Calculated properties

Formula; System; Method; Remark; Activation energy relative to the separately adsorbed reactants [eV]
*CH3C(O)O + *O → *CH2C(O)O + *OH on Ru(10-11); -; r2SCAN+rVV10//rev-vdW-DF2; the same calculation in rev-vdW-DF2 missed its lab check; 1.43
reaction Ir(MeCp)(cod)* + O* → Ir(cyclo[C(CH2)CHCHCHCH])(cod)* + OH* on Ir(111); cod: 1,5-cyclooctadiene; optB88-vdW//rev-vdW-DF2; the same calculation in rev-vdW-DF2 missed its lab check; 1.22
the reaction Mo(NH)F3* + H* → Mo(NH)F2* + HF* on Mo/N-terminated β-Mo2N(001); -; r2SCAN+rVV10//rev-vdW-DF2; the same calculation in rev-vdW-DF2 missed its lab check; 2.45
reaction RhCp(CO)2* + O* → RhCp(CO)* + CO2* on Rh(111) precovered with 10.2 O per nm²; periodic surface cell of 1.57 square nanometres; r2SCAN+rVV10//rev-vdW-DF2; "the same calculation in rev-vdW-DF2 missed its lab check on clean surfaces' barriers; the slab's lower magnetic state isn't used"; 1.23
surface reaction AlH(CH3)2* + Ti(CH3)Cl3* → AlH(CH3)2Cl* + Ti(CH3)Cl2* on the Al-terminated γ-TiAl(110) surface; -; optB88-vdW//rev-vdW-DF2; the same calculation in rev-vdW-DF2 missed its lab check; 0.85
the reaction cyclo[C(CHCH)CHCHCHCH]* + O* → cyclo[C(CHC)CHCHCHCH]* + OH* on Mo(110); -; r2SCAN+rVV10//rev-vdW-DF2; the same calculation in rev-vdW-DF2 missed its lab check; 1.40
reaction W((CH3)3CN)2(N(CH3)2)2* + H* → W((CH3)3CN)2(N(CH3)2)* + HN(CH3)2* on W(110); -; RPBE//rev-vdW-DF2; -; 1.27
Nb(CH3)3Cl2* + H* → Nb(CH3)2Cl2* + CH4* on Si-terminated NbSi2(10-12); -; rev-vdW-DF2; this method missed its lab check; 0.87